Fe7NiB4 (Amm2, no. 38) (under 10 GPa) was studied in DFT (PBE), where its density of states within about 0.4 eV of the Fermi level equals 0.782 states/eV per atom, its spin polarisation near the Fermi level equals -13.17 % and its largest spin moment on one atom equals 1.919 μB.